DFT results

ωB97X-D3(BJ) run on gaseous SiF(NH2)3⁺, doublet, cation of: triaminofluorosilane finished: largest angle subtended at Si by two N atoms = 112 deg
ωB97X-D3(BJ) run on gaseous SiCl(NMe2)3⁺, doublet, cation of: chlorotris(dimethylamino)silane finished: largest angle subtended at Si by two N atoms = 112 deg
ωB97X-D3(BJ) run on gaseous SiF(NMe2)3⁺, doublet, cation of: tris(dimethylamino)fluorosilane finished: largest angle subtended at Si by two N atoms = 113 deg